DFT results

| Crystal | Symmetry | Theory | Result |
|---|---|---|---|
| orthorhombic Al4PdIrBa2 | Amm2 | DFT-r2SCAN | states at the Fermi level per eV per atom of its element (Ba 5d) 0.63; states at the Fermi level per eV per atom of its element (Ir 5d) 0.50; states at the Fermi level per eV per atom of its element (Pd 4d) 0.17; states at the Fermi level per eV per atom of its element (Al 3p) 0.52 |
| hexagonal Pt3SrSi2 | P6_3/mmc | DFT-r2SCAN | width of hyperbolic range 1.57 eV; mean interband ε2 from 800 to 2500 nm 22 |
| monoclinic Bi3In2Ca2 | C2/m | r2SCAN+rVV10 | electrons per atom (filled shells, In 5s) 1.3; band centre from the Fermi level (filled shells, In 5s) -4.97 eV; electrons per atom (filled shells, In 5p) 1.7; electrons per atom (filled shells, Bi 6s) 1.8; band centre from the Fermi level (filled shells, Bi 6s) -10.71 eV; electrons per atom (filled shells, Bi 6p) 4.0 |
| monoclinic TbNd2Rb3S6 | C2/m | r2SCAN+rVV10 | hole mass (along b) 0.66 m_e; hole mass (along a) 0.66 m_e; hole mass (normal to the ab plane) 3.9 m_e |